First-principles data

[r²SCAN] MnFe14Al(131) (Cmmm, #65): E_surf = 2.47 J/m²
[r2SCAN+U] Na4Ni5O10 (P-1, #2) (remark: without scattering by spins): κ_L along a at 300 K (BTE, r2SCAN+U) = 9.74 W/mK, r2SCAN+U phonon thermal conductivity in the b direction at 300 K from the Boltzmann transport equation = 6.13 W/mK, c-axis lattice thermal conductivity at 300 K from the Boltzmann transport equation with r2SCAN+U = 7.20 W/mK, largest principal value of the r2SCAN+U BTE lattice thermal conductivity tensor at 300 K = 10.77 W/mK, κ_l,avg (300 K, isotopically pure, BTE, r²SCAN+U) = 8.45 W/mK
[r²SCAN] NbRuSb half-Heusler: formation energy = -0.53 eV/atom
[r²SCAN] CrB-type HfAl: ρ = 9.08 g/cm³, energy relative to competing phases = 21 meV per atom, electronic DOS g(E_F) = 0.51 per eV per atom; vs experiment: density 9.07 g/cm³ (Bf type, powder, X-ray density from cell)
[r2SCAN+rVV10] Pd2SbTe (P-6m2, #187): G = 29 GPa, E = 81 GPa
[r2SCAN+rVV10] K2Pd3Se4 (Fddd, #70): G = 10 GPa, E = 28 GPa
[r2SCAN+rVV10] Pd2SbPo (P-6m2, #187): formation energy = -0.34 eV/atom
[r2SCAN, with independent particles] La2GdO3 (P-3m1, #164): imaginary refractive index k of the film at 248 nm = 0.37, film n at 248 nm = 1.60
[AMSET without the carriers' screening of phonons (r2SCAN's bands fitted to HSE06's, with spin-orbit coupling)] KGaSb4 (Pnma, #62): n-type Seebeck coefficient S (10¹⁹ cm⁻³, 900 K, AMSET) = -328 uV/K, Fröhlich scattering rate for electrons in the pristine material at 900 K = 58.4 per ps
[r2SCAN+rVV10] Fe3Al8 (C2/c, #15): ρ = 4.31 g/cm³, energy relative to competing phases = 12 meV per atom, cohesive energy E_c = 4.29 eV/atom, electronic DOS g(E_F) = 0.23 per eV per atom
[r²SCAN] MgAl2GeN4 (I-42m): LTC in the direction of easiest heat flow at 300 K from the phonon Boltzmann equation at the r2SCAN level = 93.57 W/mK
[r²SCAN] Pt2AgGa (P4/mmm, #123): ρ = 15.31 g/cm³, energy relative to competing phases = 3 meV per atom, cohesive energy E_c = 4.70 eV/atom, electronic DOS g(E_F) = 0.21 per eV per atom
[Boltzmann equation in PET-MAD, on a structure that the potential relaxed and DFT didn't] GaSiO3 (P-31m, #162), temperature: 300: average κ_L at 300 K (MLIP, BTE) = 35.71 W/mK, largest eigenvalue of the κ_l tensor at 300 K (MLIP + BTE) = 41.33 W/mK, smallest principal value of the MLIP-based BTE lattice thermal conductivity tensor at 300 K = 24.47 W/mK, κ_L anisotropy (max/min) at 300 K from the phonon BTE with an ML potential = 1.69, isotopically pure mean κ_L at 300 K (MLIP, BTE) = 36.13 W/mK, mode-averaged relative phonon linewidth ⟨Γ/ω⟩ (MLFF + BTE, 300 K) = 0.85 %
[r2SCAN+rVV10, with independent particles] Er5CuS4 (C2/m): imaginary refractive index k of the film at 365 nm = 1.08, film n at 365 nm = 1.78
[r²SCAN] Ta2Co6B (Fm-3m, #225): calculated energy gap = 0.00 eV
[r2SCANh] Ruddlesden-Popper Ba2SnO4: calculated energy gap = 4.37 eV